According to SevenNet-l3i5 (machine-learned potential), intermetallic Mn3Co (space group No. 194) (at 2 GPa) has a single-crystal elastic constant C44 of 84.84 GPa, a Voigt-Reuss-Hill Poisson ratio ν_VRH of 0.368, a longitudinal acoustic velocity (polycrystalline average) of 7.446 km/s, a speed of sound (shear waves, polycrystal) of 3.405 km/s and a Debye characteristic temperature from elastic data of 521.4 K.
At the PET-OMAD-S (machine-learned potential) level, C4 Nb1 Si2 W1 (space group No. 156) shows a single-crystal elastic constant C44 of 4.29 GPa and a Voigt-Reuss-Hill Poisson ratio ν_VRH of 0.416.
At the EAM (force field) level, Ta8Ni (space group I4/mmm) shows a single-crystal elastic constant C44 of 84.13 GPa, a Voigt-Reuss-Hill Poisson ratio ν_VRH of 0.355, a longitudinal acoustic velocity (polycrystalline average) of 3.882 km/s, a speed of sound (shear waves, polycrystal) of 1.841 km/s and a Debye characteristic temperature from elastic data of 238.6 K.
At the SevenNet-l3i5 (machine-learned potential) level, Ta3As2 (tantalum arsenide) (space group No. 83) shows a single-crystal elastic constant C44 of 62.29 GPa, a Voigt-Reuss-Hill Poisson ratio ν_VRH of 0.363, a longitudinal acoustic velocity (polycrystalline average) of 4.395 km/s, a speed of sound (shear waves, polycrystal) of 2.036 km/s and a Debye characteristic temperature from elastic data of 263.6 K.
According to MACE-MPA-0+D3(BJ) (machine-learned potential), Ge1 In1 Na1 S4 (space group No. 82) has a single-crystal elastic constant C44 of 10.46 GPa, a Voigt-Reuss-Hill Poisson ratio ν_VRH of 0.364, a longitudinal acoustic velocity (polycrystalline average) of 3.262 km/s, a speed of sound (shear waves, polycrystal) of 1.508 km/s and a Debye characteristic temperature from elastic data of 171.3 K.
According to SevenNet-l3i5 (machine-learned potential), intermetallic Zr2CdAl (space group No. 123) (on the lattice of Zr2ZnAl) (remark: doubtful: it relaxed to a cell whose proportions differ from the given one's by over 8%) has a single-crystal elastic constant C44 of 77.23 GPa and a Voigt-Reuss-Hill Poisson ratio ν_VRH of 0.414.
According to PET-OMat-S (machine-learned potential), Pt5Pd (space group P4/mmm) has a single-crystal elastic constant C44 of 69.47 GPa, a Voigt-Reuss-Hill Poisson ratio ν_VRH of 0.411, a longitudinal acoustic velocity (polycrystalline average) of 3.877 km/s, a speed of sound (shear waves, polycrystal) of 1.505 km/s and a Debye characteristic temperature from elastic data of 203.5 K.
At the SevenNet-0 (machine-learned potential) level, intermetallic Mn3CoNi4 (space group No. 139) (remark: doubtful: it relaxed to a cell whose proportions differ from the given one's by over 8%) shows a single-crystal elastic constant C44 of 64.63 GPa, a Voigt-Reuss-Hill Poisson ratio ν_VRH of 0.366, a longitudinal acoustic velocity (polycrystalline average) of 4.602 km/s, a speed of sound (shear waves, polycrystal) of 2.118 km/s and a Debye characteristic temperature from elastic data of 311.8 K.
At the PET-OMAD-S (machine-learned potential) level, Cu8Si (copper silicide) (space group No. 139) shows a single-crystal elastic constant C44 of 77.93 GPa, a Voigt-Reuss-Hill Poisson ratio ν_VRH of 0.349, a longitudinal acoustic velocity (polycrystalline average) of 4.953 km/s, a speed of sound (shear waves, polycrystal) of 2.382 km/s and a Debye characteristic temperature from elastic data of 354.0 K.
According to SevenNet-l3i5 (machine-learned potential), intermetallic NbW3Co8 (space group No. 115) has a single-crystal elastic constant C44 of 56.79 GPa, a Voigt-Reuss-Hill Poisson ratio ν_VRH of 0.366, a longitudinal acoustic velocity (polycrystalline average) of 5.566 km/s, a speed of sound (shear waves, polycrystal) of 2.557 km/s and a Debye characteristic temperature from elastic data of 371.8 K.
According to PET-OMat-S (machine-learned potential), intermetallic FeAu2In2 (space group No. 164) has a single-crystal elastic constant C44 of 17.67 GPa, a Voigt-Reuss-Hill Poisson ratio ν_VRH of 0.439, a longitudinal acoustic velocity (polycrystalline average) of 2.880 km/s, a speed of sound (shear waves, polycrystal) of 0.953 km/s and a Debye characteristic temperature from elastic data of 117.7 K.
According to SevenNet-l3i5 (machine-learned potential), manganese metagermanate (space group No. 155) (remark: not the ground state) has a single-crystal elastic constant C44 of 64.13 GPa, a Voigt-Reuss-Hill Poisson ratio ν_VRH of 0.345, a longitudinal acoustic velocity (polycrystalline average) of 6.860 km/s, a speed of sound (shear waves, polycrystal) of 3.337 km/s and a Debye characteristic temperature from elastic data of 504.4 K. In the lab, MnGeO3 (ilmenite structure, R-3) shows a longitudinal speed of sound of 6.96 km/s (polycrystal) and a transverse speed of sound of 3.61 km/s (polycrystal). In the lab, MnGeO3 (orthopyroxene (enstatite type), Pbca) shows a Debye temperature of 230 K (calorimetric, from heat capacity between 15.6 and 29 K).
At the PET-MAD-S 1.6 (machine-learned potential) level, CdZn7S7Se (space group P3m1) shows a single-crystal elastic constant C44 of 24.30 GPa, a Voigt-Reuss-Hill Poisson ratio ν_VRH of 0.316, a longitudinal acoustic velocity (polycrystalline average) of 5.000 km/s, a speed of sound (shear waves, polycrystal) of 2.596 km/s and a Debye characteristic temperature from elastic data of 315.6 K.
At the DFT (PBEsol) level, LiLuNiGe (lithium lutetium nickel germanide) (space group No. 216) shows a single-crystal elastic constant C44 of 69.65 GPa, a Voigt-Reuss-Hill Poisson ratio ν_VRH of 0.255, a longitudinal acoustic velocity (polycrystalline average) of 4.540 km/s, a speed of sound (shear waves, polycrystal) of 2.605 km/s and a Debye characteristic temperature from elastic data of 354.4 K.
According to SevenNet-l3i5 (machine-learned potential), In4Ga3P6Sb (space group R3m) has a single-crystal elastic constant C44 of 32.16 GPa, a Voigt-Reuss-Hill Poisson ratio ν_VRH of 0.258, a Vickers hardness (empirical model) of 5.233 GPa, a longitudinal acoustic velocity (polycrystalline average) of 4.814 km/s, a speed of sound (shear waves, polycrystal) of 2.748 km/s and a Debye characteristic temperature from elastic data of 310.0 K.
According to PET-OMat-S (machine-learned potential), intermetallic CrMnPd6 (space group No. 123) has a single-crystal elastic constant C44 of 85.66 GPa, a Voigt-Reuss-Hill Poisson ratio ν_VRH of 0.302, a longitudinal acoustic velocity (polycrystalline average) of 4.452 km/s, a speed of sound (shear waves, polycrystal) of 2.370 km/s and a Debye characteristic temperature from elastic data of 320.1 K.